[hybrid DFT (HSE06)] BaVF6 (R-3): theoretical energy band gap = 3.2 eV
[hybrid DFT (HSE06)] Ag2Cu7Al3 (Imm2), (010) surface, 11.1 Å film: theoretical energy band gap = 0.0 eV
[HSEsol] TiTa8 (I4/mmm), (100) surface, 4.9 Å film: theoretical energy band gap = 0.0 eV
[HISS+SOC] TiPd2In (Fm-3m), (110) surface, 6.7 Å film: theoretical energy band gap = 0.0 eV
[HISS] Ir2NiCu2Al5 (Amm2): theoretical energy band gap = 0.0 eV
[hybrid DFT (HSE06)] KPbP(11-20) surface (P63mc), 4.1 Å thick film: theoretical energy band gap = 1.5 eV
[HSE06+D3(BJ)] WMo3ReS10 (Cm), atomically thin sheet, N = 2 layers: theoretical energy band gap = 0.0 eV
[MS1] dinickel silicide(100) surface (P4/nmm), 5.1 Å thick film: theoretical energy band gap = 0.0 eV; vs measured: bulk Ni2Si (Pnma): band gap = 0 eV (metallic, no gap)
[hybrid DFT (HSE06)] MgPdGa (Pnma), (100) surface, 11.6 Å film: theoretical energy band gap = 0.0 eV
[r2SCAN+SOC] Ta8Pt(100) surface (I4/mmm), 19.2 Å thick film: theoretical energy band gap = 0.0 eV
[hybrid DFT (HSE06)] SrMgLaIn, slab cut parallel to the (110) plane, around 14 angstroms thick, outermost indium swapped out for lead: theoretical energy band gap = 0.0 eV
[hybrid DFT (HSE06)] NpS2(001) surface (P4/nmm), 7.5 Å thick film: theoretical energy band gap = 0.0 eV
[DFT (PBEsol)] Sc3ZnN (Cmcm): theoretical energy band gap = 0.0 eV
[HSE06+D3] GaAlSeS (P-3m1) (remark: doubtful: the cells may differ in a second way, such as a distortion that only some of them made, so their differences needn't come from the stated change): theoretical energy band gap = 2.1 eV
[HSEsol] triiron silicide(0001) surface (P63/mmc), 4.1 Å thick film: theoretical energy band gap = 0.0 eV; vs measured: bulk Fe3Si (Fm-3m): band gap = 0 eV (metallic, no gap)
[DFT (r2SCAN)] MoIr(110) surface (P4/mmm), 7.7 Å thick film: theoretical energy band gap = 0.0 eV; vs measured: bulk MoIr (Pmma): band gap = 0 eV (a metal, no gap)
[DFT (PBEsol)] Hf2CBi(11-20) surface (P63/mmc), 6.8 Å thick film: theoretical energy band gap = 0.0 eV
[HISS] Ba2Ru2AsP (Imma): theoretical energy band gap = 0.0 eV
[SOGGA] SrIrSi(001) surface (P213), 12.9 Å thick film: theoretical energy band gap = 0.0 eV
[hybrid DFT (HSE06)] ScMnGe (P-62m): theoretical energy band gap = 0.0 eV
[HSEsol] WRh3Al2 (P4/mmm): theoretical energy band gap = 0.0 eV
[HISS] Ti2V2GaS8 (Imm2) (remark: doubtful): theoretical energy band gap = 0.9 eV
[hybrid DFT (HSE06)] CrIrGa2 (Fm-3m), (110) surface, 4.3 Å film: theoretical energy band gap = 0.0 eV
[BEEF-vdW] Fe2CoRu5Ga8 (I4/mmm): theoretical energy band gap = 0.0 eV
[HSE06+D3] cadmium iodide (P-3m1): theoretical energy band gap = 3.3 eV; vs measured: CdI2 (phase not stated): band gap = 3.5 eV
[r2SCAN+rVV10] CdZn2Se2Te(11-20) surface (P3m1), 4.2 Å thick film: theoretical energy band gap = 2.6 eV
[mBEEF] Pb5Se2Te3 (I4/mmm): theoretical energy band gap = 0.7 eV
[HSEsol+SOC] TiV2Mo (F-43m): theoretical energy band gap = 0.0 eV
[hybrid DFT (HSE06)] TiRhCu (I4mm), (110) surface, 6.7 Å film: theoretical energy band gap = 0.0 eV
[DFT (PBEsol)] Fe5Rh(100) surface (C2/m), 8.6 Å thick film: theoretical energy band gap = 0.0 eV
[DFT (PBEsol)] Y2Fe3Al (P63/mmc): theoretical energy band gap = 0.0 eV
[DFT (PBEsol)] Ru5Ir4(100) surface (I4/mmm), 16.1 Å thick film: theoretical energy band gap = 0.0 eV